At the ωB97M-V//ωB97X-D3(BJ) level, the gas-phase ion-pair formation e⁻ + ZrCl4(NMe3) → ZrCl3(NMe3)⁺ + Cl⁻ + e⁻ (remark: not checked against measurements) shows a thermochemical threshold energy at 0 K of 6.90 eV.
At the r2SCAN meta-GGA level, aluminum nitride (AlN) (P6_3mc) (wurtzite-type, stretched along [10-10] with transverse and shear stresses relaxed to zero) (remark: this method missed its lab check) shows a ratio of the ideal strength to the Young's modulus of 0.123.
According to ωB97X-D3(BJ), the transition state of the gas-phase ligand exchange IrF6 + SiCl4 → IrClF5 + SiCl3F (quartet path, step 2 of 2) has a Ir-F distance (bond that the reaction breaks) of 2.68 Å, a Ir-F Mayer bond order (bond that the reaction breaks) of 0.07, a Si-Cl distance (bond that the reaction breaks) of 3.49 Å, a Si-Cl Mayer bond order (bond that the reaction breaks) of 0.02, a Ir-Cl distance (bond that the reaction forms) of 3.07 Å and a Ir-Cl Mayer bond order (bond that the reaction forms) of 0.18.
At the r2SCAN ΔSCF on r2SCAN+rVV10 geometries level, an N atom (in C8H24N4Ta; bonded to 2 C and Ta, and to Ru of the surface; N-C 1.46 to 1.47 Å, N-Ta 2.08 Å, N-surface Ru 2.25 Å) of reacted Ta(NMe2)5 (split into C8H24N4Ta (on Ru) and C2H6N (on Ru)) on bare Ru(0001) (coverage 0.99 per nm²) (remark: its lab check passed, but had no case like this; other products may be lower) shows a core-level N 1s binding energy (from the Fermi level, calibrated to one measured line) of 398.93 eV.